Calculated properties

Q: What does LAK on r²SCAN geometries give for a Ga atom (bonded to 5 O; 3.50 Å from the defect) at interstitial H (charge -1; as H on metal; nearest metals In at 1.8 Å, Zn at 2.0 Å, Ga at 2.9 Å, Ga at 3.0 Å and Ga at 3.2 Å) in amorphous InGaZnO4 (remark: such values missed their lab check; a learned potential made the glass; usually not the lowest form at this charge; includes a lasting rearrangement of the glass)?
A: The quadrupole coupling C_Q of ⁷¹Ga is 23.0 MHz.